Relaxed structures from a DFT study of interstitial H near the interface of ZrO2/SiO2 on Si(001)

They can include metastable forms and reference structures, such as a clean host or a free molecule. Learned potentials proposed many of the starting structures, and made any amorphous part.

A periodic cell (H9O260Si244Zr66, net moment 1 μB), relaxed in HSE06:
579
Lattice="10.8885 10.8885 0 -10.8885 10.8885 0 1.0815 -0.3679 38.1182" pbc="T T T"
O -2.582 8.113 0.227
O -8.047 13.613 0.169
O 2.843 13.614 0.169
O -2.583 19.001 0.228
Si -1.439 9.265 0.285
Si -6.868 14.733 0.3
Si 4.021 14.735 0.3
Si -1.439 20.152 0.286
Si 1.584 1.723 0.43
Si 1.992 7.049 0.391
Si -6.805 9.386 0.437
Si 4.088 9.387 0.447
Si 1.585 12.613 0.429
Si 1.988 17.935 0.387
Si -3.699 6.971 0.51
Si -3.699 17.859 0.513
Si -1.726 3.571 0.636
Si -3.395 12.684 0.59
Si 7.493 12.682 0.594
Si -1.726 14.462 0.633
Si 0.228 8.144 1.564
Si -8.077 10.939 1.636
Si 2.812 10.941 1.64
Si 0.228 19.03 1.564
Si 3.013 5.455 1.73
Si -2.425 10.904 1.729
Si 8.465 10.901 1.733
Si -5.232 13.664 1.674
Si 5.656 13.666 1.676
Si 3.01 16.345 1.728
Si -2.596 5.384 1.817
Si -5.275 8.19 1.753
Si 5.618 8.188 1.763
Si -2.596 16.271 1.819
Si 0.088 2.755 1.865
Si 0.086 13.646 1.863
Si -1.122 6.794 3.011
Si -9.379 9.532 3.013
Si 1.508 9.534 3.015
Si -6.636 12.264 2.991
Si 4.252 12.268 2.995
Si -1.121 17.68 3.013
Si 1.543 4.154 3.076
Si -6.568 6.802 3.135
Si 4.322 6.797 3.14
Si -3.88 9.573 3.051
Si 7.014 9.569 3.063
Si 1.539 15.046 3.076
Si -1.122 1.291 3.205
Si -3.984 4.109 3.174
Si -1.124 12.182 3.203
Si -3.984 14.994 3.173
Si -2.559 2.707 4.447
Si 0.194 5.484 4.447
Si -7.998 8.189 4.398
Si -2.514 8.169 4.372
Si 2.89 8.188 4.397
Si -5.28 10.913 4.394
Si 5.609 10.914 4.397
Si -7.98 13.624 4.387
Si -2.561 13.595 4.449
Si 2.904 13.631 4.388
Si -2.504 19.051 4.385
Si -5.271 5.471 4.546
Si -10.652 10.833 4.509
Si 0.231 10.837 4.508
Si 0.193 16.374 4.453
Si 5.621 5.463 4.55
Si 1.585 1.371 5.797
Si -1.176 4.091 5.78
Si 4.229 4.076 5.814
Si -3.862 6.848 5.809
Si 1.543 6.842 5.788
Si 7.034 6.833 5.816
Si -6.626 9.545 5.771
Si -1.189 9.5 5.797
Si 4.261 9.543 5.77
Si 9.714 9.496 5.808
Si -3.932 12.249 5.788
Si 1.577 12.266 5.796
Si 6.959 12.253 5.789
Si -1.179 14.98 5.784
Si 4.223 14.976 5.811
Si 1.545 17.734 5.791
Si 0.193 2.727 7.141
Si 2.884 5.466 7.142
Si 5.636 8.189 7.145
Si -2.555 10.887 7.127
Si 8.34 10.886 7.122
Si 0.186 13.621 7.148
Si 5.61 13.623 7.14
Si -2.522 5.46 7.153
Si -5.257 8.199 7.156
Si 0.164 8.155 7.156
Si -7.958 10.906 7.172
Si 2.921 10.909 7.161
Si -5.276 13.61 7.15
Si -2.52 16.335 7.177
Si 2.884 16.365 7.15
Si 0.183 19.045 7.178
Si -1.196 1.364 8.481
Si -3.916 4.102 8.48
Si 1.537 4.113 8.504
Si -6.627 6.818 8.509
Si -1.18 6.807 8.538
Si 4.267 6.805 8.493
Si -9.34 9.53 8.507
Si 1.519 9.533 8.476
Si 7 9.547 8.507
Si -3.892 9.557 8.523
Si -6.601 12.266 8.541
Si -1.205 12.255 8.488
Si 4.282 12.275 8.521
Si -3.913 14.962 8.505
Si 1.532 15.012 8.507
Si -1.17 17.694 8.549
Si 2.885 8.177 9.82
Si 0.136 10.867 9.83
Si 11.036 10.868 9.835
Si 8.32 13.623 9.83
Si 2.925 13.676 9.847
Si 2.929 2.783 9.857
Si 0.171 5.439 9.887
Si 5.622 5.435 9.863
Si -5.261 5.452 9.862
Si -7.971 8.187 9.885
Si -2.553 8.175 9.887
Si 8.337 8.175 9.886
Si -5.221 10.925 9.902
Si 5.659 10.918 9.861
Si -2.567 13.6 9.878
Si 0.183 16.338 9.91
Si 1.533 1.377 11.089
Si 4.272 9.538 11.138
Si 1.527 12.269 11.074
Si -1.235 4.082 11.204
Si -3.929 6.815 11.234
Si 1.538 6.826 11.208
Si 6.959 6.802 11.216
Si -6.558 9.535 11.224
Si 6.992 12.287 11.246
Si -1.227 14.977 11.22
Si 4.294 4.107 11.291
Si -1.216 9.538 11.267
Si 9.679 9.54 11.266
Si -3.894 12.271 11.328
Si 4.298 15.002 11.269
Si 1.543 17.724 11.256
Si 0.132 2.64 12.447
Si -7.942 10.982 12.423
Si 2.929 10.971 12.398
Si 5.562 8.157 12.535
Si 0.152 13.538 12.451
Si -2.58 5.458 12.588
Si 2.903 5.509 12.592
Si 0.183 8.175 12.583
Si 8.296 10.894 12.634
Si -2.571 16.359 12.601
Si 2.96 16.416 12.609
Si 0.179 19.087 12.631
Si -5.23 8.175 12.659
Si -2.588 10.844 12.706
Si 5.651 13.624 12.659
Si -5.226 13.663 12.722
Si 1.49 4.035 13.712
Si 1.622 9.615 13.747
Si 1.568 14.906 13.692
Si -9.238 9.621 13.778
Si -1.188 6.818 13.939
Si 6.833 9.549 13.894
Si -1.139 12.199 13.936
Si 4.255 12.194 13.917
Si 9.746 12.195 13.944
Si 4.159 6.934 14.018
Si -6.636 12.216 13.954
Si 6.988 15.002 14.042
Si -1.173 17.68 13.973
Si -6.653 6.915 14.083
Si -3.884 15.08 14.106
Si -3.905 9.478 14.171
Si 0.089 16.015 15.041
Si 2.591 2.531 15.09
Si 0.012 5.179 15.072
Si 2.623 13.392 15.083
Si 0.536 0.193 15.198
Si -2.189 2.958 15.21
Si -7.626 8.779 15.242
Si 3.238 8.795 15.211
Si -5.811 10.409 15.246
Si 5.073 10.389 15.195
Si 0.532 11.08 15.181
Si -2.163 13.847 15.215
Si -5.048 5.753 15.348
Si 5.803 5.919 15.319
Si -2.666 7.843 15.491
O 1.517 1.425 15.633
O 6.817 7.205 15.6
O 1.542 12.287 15.604
O -0.939 14.859 15.638
O -1.079 4.084 15.673
O -3.845 6.763 15.784
Si -2.477 17.885 15.919
H 0.796 5.801 16.161
H 0.826 16.651 16.158
O 3.041 3.357 16.417
O 3.069 14.169 16.439
H -2.457 16.485 16.405
O 0.31 10.267 16.591
H -5.528 10.833 16.648
H 5.442 10.794 16.58
O -2.697 13.104 16.57
O 8.18 13.08 16.556
O 0.316 21.148 16.604
O 2.483 8.678 16.693
O 2.485 19.552 16.715
O 5.225 5.527 16.79
O 5.15 16.256 16.771
O -1.997 8.089 16.982
O -1.95 18.801 17.167
Si 1.279 9.372 17.555
Si 1.315 20.299 17.578
O -4.377 14.484 17.945
Si 2.614 3.445 17.975
O -0.861 5.929 18.041
Si 2.64 14.212 17.997
O 6.522 14.423 17.986
O 1.098 4.047 18.118
Si -2.992 13.65 18.064
Si 7.907 13.596 18.064
Si 5.366 4.711 18.166
Si -1.108 7.519 18.227
O 0.331 8.25 18.224
O 1.13 14.809 18.163
Si 5.352 15.513 18.182
O -0.615 16.819 18.199
Si -0.977 18.376 18.401
O 0.388 19.229 18.356
O -1.617 3.474 18.525
O -1.625 14.415 18.526
O 3.862 4.279 18.617
O 2.709 12.73 18.61
O -8.189 12.87 18.625
Si -0.367 4.521 18.689
O 1.948 10.241 18.744
O -8.85 10.339 18.684
O 3.874 15.038 18.671
Si -0.292 15.339 18.764
O 7.542 12.382 19.041
O -3.384 12.458 19.059
O -4.942 5.565 19.359
O 5.975 5.596 19.38
Si 2.077 11.622 19.582
Si -8.779 11.704 19.552
O -1.857 7.775 19.67
O -1.776 18.611 19.806
O 0.602 1.282 19.949
O 0.59 12.152 19.984
O -4.22 10.139 20.051
O 6.721 10.084 20.075
O -0.163 4.751 20.266
Si 7.595 11.442 20.341
Si -3.334 11.483 20.335
O -0.107 15.502 20.35
O -1.747 11.16 20.533
O 9.184 11.144 20.558
Si -4.501 5.206 20.879
O -7.902 11.512 20.892
O 2.952 11.453 20.925
Si -4.49 16.098 20.897
Si -0.435 1.042 21.141
O -3.055 4.556 21.157
Si -0.474 11.914 21.154
O -3.04 15.459 21.174
Si -1.673 8.009 21.271
Zr -4.891 8.833 21.36
Zr 6.008 8.813 21.39
Si -1.659 18.883 21.396
O -5.585 15.057 21.52
O 5.293 15.067 21.525
O -4.512 6.675 21.578
O 6.377 6.667 21.617
O -0.493 8.953 21.657
O -3.796 12.135 21.732
O 7.111 12.105 21.725
O 3.283 5.776 21.771
O 3.256 16.661 21.777
O -0.533 19.883 21.788
Zr -1.154 4.482 21.888
Zr -1.16 15.337 21.941
O -0.82 2.421 21.967
O -6.726 8.241 21.962
O 4.165 8.245 21.998
O -0.85 13.282 22.001
O -1.554 6.602 22.125
O -3.018 8.589 22.076
O 2.867 3.172 22.232
O 7.86 8.562 22.156
O -1.522 17.476 22.233
Si 3.915 4.381 22.286
O 1.571 7.689 22.259
O 2.873 14.046 22.25
Si 3.905 15.27 22.29
O 1.57 18.607 22.264
O 0.268 0.319 22.414
O 0.183 11.165 22.434
Si 3.039 7.194 22.489
Si 3.036 18.092 22.479
O -5.465 10.281 22.668
O 5.411 10.284 22.673
Zr -7.739 11.947 22.814
Zr 3.154 11.925 22.84
O 0.409 4.813 23.239
Zr 0.707 9.226 23.214
O 0.404 15.687 23.267
Zr 0.738 20.146 23.259
Zr -3.297 6.649 23.404
O -8.248 9.987 23.373
O 2.602 9.964 23.383
Zr -3.306 17.522 23.459
Zr -4.29 11.762 23.623
Zr 6.606 11.757 23.62
O -6.005 12.822 23.677
O 4.901 12.826 23.678
O 1.642 1.844 23.848
O 1.621 12.71 23.83
O 3.874 4.595 23.941
O -4.403 5.035 23.946
O 3.872 15.49 23.945
Zr -0.424 1.567 24.049
O -2.019 4.891 24.019
O -4.415 15.903 23.963
Zr -0.438 12.43 24.073
O -2.46 12.89 24.126
O 8.44 12.902 24.103
O -2.026 15.761 24.072
O 3.366 18.112 24.145
O 3.356 7.209 24.156
O -4.986 7.626 24.153
O 5.892 7.616 24.184
Zr -6.423 9.22 24.247
Zr 4.453 9.212 24.245
Zr 1.869 3.852 24.265
Zr 1.87 14.721 24.273
Zr -0.456 6.038 24.835
O 0.586 7.842 24.783
O 10.667 10.646 24.849
Zr -0.451 16.931 24.845
O 0.598 18.738 24.801
O -2.154 7.456 24.876
O -0.235 10.619 24.86
O -2.153 18.344 24.909
O -4.636 10.171 24.997
O 6.25 10.17 24.997
Zr 5.038 5.931 25.126
Zr 7.532 14.523 25.146
Zr 5.049 16.832 25.106
O -7.154 11.206 25.23
O 3.73 11.209 25.199
Zr -3.369 14.513 25.172
O 0.125 3.086 25.361
O 0.136 13.956 25.374
O 1.385 5.492 25.569
O -4.311 12.584 25.637
O 6.6 12.585 25.63
O 1.393 16.379 25.571
Zr -6.351 13.084 25.835
Zr 4.558 13.089 25.827
O 2.725 3.043 26.011
O 2.735 13.91 26.007
Zr 2.149 7.323 26.148
O 3.72 8.77 26.149
O -5.293 14.907 26.084
O 5.61 14.911 26.058
O -7.163 8.768 26.151
Zr 2.161 18.208 26.152
O -4.176 6.284 26.46
O 6.716 6.272 26.469
O -2.276 9.773 26.64
O 8.627 9.778 26.643
O 3.772 16.919 26.644
O -1.097 6.014 26.712
O 3.759 6.036 26.652
O -1.084 16.9 26.727
Zr -2.574 7.592 26.888
Zr 8.318 7.591 26.911
Zr -0.356 10.424 26.926
Zr 10.543 10.44 26.924
Zr -4.066 10.664 26.881
Zr 6.832 10.663 26.874
O 1.494 0.796 27.014
O -2.881 3.761 27.046
O 1.299 9.135 27.018
Zr 3.045 10.474 27.042
O 1.485 11.674 27.009
O 1.3 20.028 27.023
Zr -7.842 10.469 27.056
O -2.887 14.643 27.067
O -0.935 1.477 27.176
O -0.944 12.352 27.178
Zr 0.955 2.739 27.268
Zr 0.954 13.616 27.275
O -6.163 11.799 27.488
O 4.732 11.788 27.468
O -4.388 8.846 27.707
O 6.514 8.844 27.706
Zr -4.371 4.921 28.023
Zr -4.373 15.808 28.043
O -0.894 7.956 28.136
O 1.903 6.876 28.201
O 1.919 17.769 28.202
O -0.897 18.836 28.158
O -0.482 3.939 28.335
O -3.611 12.033 28.32
O 7.28 12.038 28.312
O -0.482 14.816 28.342
O 2.264 3.769 28.464
O 2.266 14.654 28.46
Zr -1.982 13.38 28.558
Zr 8.907 13.39 28.551
O -5.965 14.577 28.63
O 4.93 14.566 28.6
Zr 3.378 16.36 28.646
Zr 3.373 5.476 28.654
O -2.844 6.193 28.678
O -2.844 17.075 28.692
Zr -0.913 5.887 28.884
Zr -0.912 16.765 28.895
O -5.666 6.399 28.994
O 5.217 6.407 28.996
O -8.078 9.688 29.038
O 2.812 9.691 29.025
O -0.253 10.343 29.026
O 10.638 10.346 29.02
Zr 0.849 8.527 29.135
Zr 0.847 19.412 29.138
Zr -5.274 12.775 29.361
Zr 5.617 12.775 29.353
O 0.895 1.888 29.537
Zr 5.79 8.342 29.549
O 0.899 12.771 29.533
Zr -5.096 8.335 29.55
O -3.576 14.347 29.575
O 7.313 14.355 29.565
O -5.466 10.502 29.821
O 5.42 10.504 29.815
O -7.151 12.406 30.049
O 3.738 12.407 30.038
O 0.166 6.97 30.267
O 0.18 17.846 30.271
Zr 2.349 2.969 30.368
O -1.634 12.747 30.449
O 9.249 12.749 30.441
Zr 2.351 13.856 30.366
O 2.872 5.114 30.531
O 2.884 15.995 30.526
O -3.49 8.228 30.554
O 7.395 8.232 30.554
Zr -7.26 10.37 30.69
Zr 3.622 10.371 30.683
Zr 0.007 11.377 30.76
Zr 10.892 11.378 30.757
O -1.326 4.639 30.935
O -1.327 15.527 30.939
O 0.938 9.374 31.05
O -6.434 8.494 31.081
O 4.449 8.498 31.078
O 0.921 20.26 31.051
O -5.029 13.383 31.429
O 5.858 13.389 31.42
Zr -2.959 14.138 31.581
Zr 7.93 14.141 31.574
O 1.953 0.873 31.779
O 1.959 11.766 31.777
O 1.073 3.691 31.861
O 1.074 14.581 31.856
Si -3.168 8.422 32.123
Si 7.72 8.424 32.123
O 3.531 3.405 32.228
Si -0.293 4.505 32.157
O 3.53 14.29 32.229
Si -0.293 15.392 32.159
O -3.805 4.941 32.267
Zr 0.283 7.897 32.329
O -3.806 15.828 32.271
Zr 0.281 18.782 32.331
O 2.431 7.225 32.44
O -1.704 7.873 32.383
O 2.431 18.111 32.438
O -1.706 18.759 32.381
O -3.422 9.965 32.507
O 7.467 9.966 32.509
O -1.002 10.975 32.462
O 9.884 10.984 32.46
Zr 2.532 5.195 32.647
Zr 2.534 16.082 32.643
Si -6.052 13.493 32.693
Si 4.841 13.494 32.69
O 0.358 5.835 32.783
O -3.051 12.606 32.819
O 7.832 12.61 32.815
O 0.358 16.721 32.788
O -4.356 7.597 32.947
O 6.531 7.598 32.946
O -7.683 9.853 32.881
O 3.207 9.856 32.88
Si -2.469 11.14 33.115
Si 8.417 11.146 33.114
O -6.637 12.019 33.066
O 4.259 12.019 33.063
O 4.753 5.962 33.159
Zr -6.808 7.974 33.161
Zr 4.079 7.976 33.16
Si -8.146 11.377 33.166
Si 2.749 11.381 33.165
O 4.755 16.849 33.158
O -1.091 3.61 33.285
Si -4.489 5.951 33.288
Si 6.397 5.952 33.289
O -1.09 14.496 33.286
O -5.457 14.197 34.038
O 5.435 14.198 34.036
O 0.299 8.723 34.133
O 0.296 19.611 34.133
O 1.921 0.792 34.488
O 1.925 11.685 34.484
O 2.433 5.23 34.605
O 2.435 16.115 34.601
O -3.682 5.84 34.699
O -2.618 10.963 34.737
O 8.27 10.969 34.736
O -3.686 16.731 34.702
Si -0.888 3.445 34.938
Si -0.888 14.332 34.939
O 3.419 7.632 35.011
O 3.418 18.517 35.011
O 0.632 2.886 35.293
O 0.632 13.775 35.294
O -1.626 7.463 35.444
O -1.627 18.35 35.446
O 3.49 2.525 35.527
O -1.246 4.911 35.503
O -2.081 13.395 35.453
O 3.491 13.417 35.526
O 8.807 13.399 35.454
O -1.251 15.798 35.503
Si 1.96 1.945 35.636
Si 2.443 6.473 35.635
Si -0.138 8.144 35.565
Si 1.962 12.835 35.635
Si -5.775 13.675 35.564
Si 5.115 13.678 35.563
Si 2.442 17.358 35.633
Si -0.139 19.03 35.566
Si -2.397 6.059 35.676
O -4.678 12.461 35.702
O 6.211 12.464 35.704
Si -2.4 16.947 35.678
Si -3.067 12.137 35.751
Si 7.822 12.141 35.752
O 0.941 7 35.928
O 0.939 17.884 35.923
O -0.094 9.219 36.81
O -5.458 14.671 36.817
O 5.431 14.674 36.817
O -0.093 20.104 36.811
O 1.874 1.241 37.093
O 2.865 5.902 37.096
O 1.877 12.129 37.091
O 2.861 16.785 37.094
O -3.032 6 37.168
O -3.033 16.888 37.171
H -5.081 9.592 37.343
O -2.741 11.682 37.255
O 8.149 11.684 37.256
H -0.169 3.625 37.423
H 5.816 9.593 37.355
H -0.168 14.52 37.422
O -6.812 7.891 38.084
O 4.083 7.892 38.092
